double perovskite Sr$_2$InSbO$_6$
functional: DFT (r2SCAN)
bulk/shear modulus ratio: 2.02
longitudinal sound velocity: 6.35 km s⁻¹
transverse sound velocity: 3.47 km s⁻¹
average acoustic velocity: 3.87 km s⁻¹
Θ$_D$: 485 K
κ$_L$,min: 1.3 W/m-K

Sr$_2$Ni$_3$Zn$_2$ (C2/m, monoclinic)
functional: DFT (r2SCAN)
remark: metallic, and in good metals electrons carry most of the heat
bulk/shear modulus ratio: 2.32
longitudinal sound velocity: 4.04 km s⁻¹
transverse sound velocity: 2.11 km s⁻¹
average acoustic velocity: 2.36 km s⁻¹
Θ$_D$: 256 K
κ$_L$,min: 0.61 W/m-K

C$_2$H$_5$CdN$_3$O$_5$S (P$\bar{1}$, triclinic)
functional: r²SCAN+rVV10
bulk/shear modulus ratio: 2.47
longitudinal sound velocity: 3.78 km s⁻¹
transverse sound velocity: 1.94 km s⁻¹
average acoustic velocity: 2.17 km s⁻¹
Θ$_D$: 291 K
κ$_L$,min: 0.86 W/m-K

Zr$_6$GaSb$_2$ (P$\bar{6}$2m, hexagonal)
functional: DFT (r2SCAN)
remark: metallic, and in good metals electrons carry most of the heat
bulk/shear modulus ratio: 1.87
longitudinal sound velocity: 5.28 km s⁻¹
transverse sound velocity: 2.95 km s⁻¹
average acoustic velocity: 3.28 km s⁻¹
Θ$_D$: 349 K
κ$_L$,min: 0.79 W/m-K

BiCrSnO$_6$ (P4$_2$nm, tetragonal)
functional: r²SCAN+U
bulk/shear modulus ratio: 2.08
longitudinal sound velocity: 6.53 km s⁻¹
transverse sound velocity: 3.54 km s⁻¹
average acoustic velocity: 3.95 km s⁻¹
Θ$_D$: 514 K
κ$_L$,min: 1.5 W/m-K

C$_{12}$H$_{26}$N$_6$O$_8$ (P$\bar{1}$, triclinic)
functional: r²SCAN+rVV10
bulk/shear modulus ratio: 2.47
longitudinal sound velocity: 5.04 km s⁻¹
transverse sound velocity: 2.59 km s⁻¹
average acoustic velocity: 2.90 km s⁻¹
Θ$_D$: 435 K
κ$_L$,min: 1.4 W/m-K

La3MgGaSe7 (P63)
functional: r²SCAN+rVV10
bulk/shear modulus ratio: 2.02
longitudinal sound velocity: 3.90 km s⁻¹
transverse sound velocity: 2.13 km s⁻¹
average acoustic velocity: 2.38 km s⁻¹
Θ$_D$: 239 K
κ$_L$,min: 0.52 W/m-K

NbPt7 (C2/m)
functional: DFT (r2SCAN)
remark: metallic, and in good metals electrons carry most of the heat
bulk/shear modulus ratio: 2.90
longitudinal sound velocity: 4.48 km s⁻¹
transverse sound velocity: 2.18 km s⁻¹
average acoustic velocity: 2.45 km s⁻¹
Θ$_D$: 292 K
κ$_L$,min: 0.79 W/m-K

C$_7$H$_5$Cl$_2$O$_2$Re (P2$_1$/m, monoclinic)
functional: r²SCAN+rVV10
bulk/shear modulus ratio: 2.10
longitudinal sound velocity: 2.62 km s⁻¹
transverse sound velocity: 1.42 km s⁻¹
average acoustic velocity: 1.58 km s⁻¹
Θ$_D$: 203 K
κ$_L$,min: 0.56 W/m-K

LiNbO$_2$ (lithium niobite) (R3m, rhombohedral)
functional: DFT (r2SCAN)
bulk/shear modulus ratio: 1.95
longitudinal sound velocity: 6.93 km s⁻¹
transverse sound velocity: 3.83 km s⁻¹
average acoustic velocity: 4.26 km s⁻¹
Θ$_D$: 597 K
κ$_L$,min: 1.8 W/m-K

FeIr (Cm, monoclinic)
functional: DFT (r2SCAN)
remark: metallic, and in good metals electrons carry most of the heat
bulk/shear modulus ratio: 2.19
longitudinal sound velocity: 4.94 km s⁻¹
transverse sound velocity: 2.63 km s⁻¹
average acoustic velocity: 2.94 km s⁻¹
Θ$_D$: 370 K
κ$_L$,min: 1.0 W/m-K

BaNb$_2$O$_6$ (barium metaniobate) (P$\bar{3}$1m, trigonal)
functional: DFT (r2SCAN)
bulk/shear modulus ratio: 2.64
longitudinal sound velocity: 5.33 km s⁻¹
transverse sound velocity: 2.68 km s⁻¹
average acoustic velocity: 3.00 km s⁻¹
Θ$_D$: 358 K
κ$_L$,min: 0.95 W/m-K

Sb (antimony) (Cmce, orthorhombic)
functional: r²SCAN+rVV10
remark: metallic, and in good metals electrons carry most of the heat
bulk/shear modulus ratio: 1.79
longitudinal sound velocity: 2.62 km s⁻¹
transverse sound velocity: 1.49 km s⁻¹
average acoustic velocity: 1.65 km s⁻¹
Θ$_D$: 155 K
κ$_L$,min: 0.31 W/m-K
expt.: Sb (R-3m): longitudinal speed of sound = 3.14 km/s (298 K), transverse speed of sound = 1.73 km/s (293 K), Debye temperature = 211 K (low-temperature value)

Se$_3$S$_2$ (Cc, monoclinic)
functional: r²SCAN+rVV10
bulk/shear modulus ratio: 2.40
longitudinal sound velocity: 1.90 km s⁻¹
transverse sound velocity: 0.98 km s⁻¹
average acoustic velocity: 1.10 km s⁻¹
Θ$_D$: 103 K
κ$_L$,min: 0.21 W/m-K

PtGaAl (F$\bar{4}$3m, cubic)
functional: DFT (r2SCAN)
remark: metallic, and in good metals electrons carry most of the heat
bulk/shear modulus ratio: 4.23
longitudinal sound velocity: 4.45 km s⁻¹
transverse sound velocity: 1.89 km s⁻¹
average acoustic velocity: 2.13 km s⁻¹
Θ$_D$: 246 K
κ$_L$,min: 0.69 W/m-K

K$_2$ZnP$_2$O$_7$ (potassium zinc pyrophosphate) (P4$_2$/mnm, tetragonal)
functional: DFT (r2SCAN)
bulk/shear modulus ratio: 1.83
longitudinal sound velocity: 5.47 km s⁻¹
transverse sound velocity: 3.08 km s⁻¹
average acoustic velocity: 3.42 km s⁻¹
Θ$_D$: 417 K
κ$_L$,min: 1.1 W/m-K

La$_8$Sb$_3$As$_3$ (C2, monoclinic)
functional: r²SCAN+rVV10
remark: metallic, and in good metals electrons carry most of the heat
bulk/shear modulus ratio: 1.94
longitudinal sound velocity: 3.88 km s⁻¹
transverse sound velocity: 2.14 km s⁻¹
average acoustic velocity: 2.39 km s⁻¹
Θ$_D$: 229 K
κ$_L$,min: 0.47 W/m-K

SrPd$_3$In$_2$ (P6/mmm, hexagonal)
functional: DFT (r2SCAN)
remark: metallic, and in good metals electrons carry most of the heat
bulk/shear modulus ratio: 2.07
longitudinal sound velocity: 4.29 km s⁻¹
transverse sound velocity: 2.33 km s⁻¹
average acoustic velocity: 2.60 km s⁻¹
Θ$_D$: 280 K
κ$_L$,min: 0.65 W/m-K

NbSe$_2$Br$_2$ (P$\bar{1}$, triclinic)
functional: r²SCAN+rVV10
bulk/shear modulus ratio: 1.73
longitudinal sound velocity: 3.05 km s⁻¹
transverse sound velocity: 1.74 km s⁻¹
average acoustic velocity: 1.94 km s⁻¹
Θ$_D$: 194 K
κ$_L$,min: 0.41 W/m-K

Ba$_2$IrPtSn$_4$ (Amm2, orthorhombic)
functional: DFT (r2SCAN)
remark: metallic, and in good metals electrons carry most of the heat
bulk/shear modulus ratio: 2.40
longitudinal sound velocity: 3.33 km s⁻¹
transverse sound velocity: 1.72 km s⁻¹
average acoustic velocity: 1.93 km s⁻¹
Θ$_D$: 191 K
κ$_L$,min: 0.42 W/m-K

Sc$_2$Co$_3$Ge (P6$_3$/mmc, hexagonal)
functional: DFT (r2SCAN)
remark: metallic, and in good metals electrons carry most of the heat
bulk/shear modulus ratio: 1.84
longitudinal sound velocity: 5.90 km s⁻¹
transverse sound velocity: 3.31 km s⁻¹
average acoustic velocity: 3.68 km s⁻¹
Θ$_D$: 450 K
κ$_L$,min: 1.2 W/m-K

KNi(CO3)2 (R-3)
functional: r²SCAN+U
remark: metallic, and in good metals electrons carry most of the heat
bulk/shear modulus ratio: 2.01
longitudinal sound velocity: 5.40 km s⁻¹
transverse sound velocity: 2.95 km s⁻¹
average acoustic velocity: 3.29 km s⁻¹
Θ$_D$: 426 K
κ$_L$,min: 1.2 W/m-K

Hf$_4$MnRh$_3$ (P4/mmm, tetragonal)
functional: DFT (r2SCAN)
remark: metallic, and in good metals electrons carry most of the heat
bulk/shear modulus ratio: 2.95
longitudinal sound velocity: 4.51 km s⁻¹
transverse sound velocity: 2.18 km s⁻¹
average acoustic velocity: 2.45 km s⁻¹
Θ$_D$: 285 K
κ$_L$,min: 0.75 W/m-K

In(SeO$_3$)(OH) (P$\bar{1}$, triclinic)
functional: DFT (r2SCAN)
bulk/shear modulus ratio: 1.88
longitudinal sound velocity: 3.90 km s⁻¹
transverse sound velocity: 2.18 km s⁻¹
average acoustic velocity: 2.42 km s⁻¹
Θ$_D$: 306 K
κ$_L$,min: 0.83 W/m-K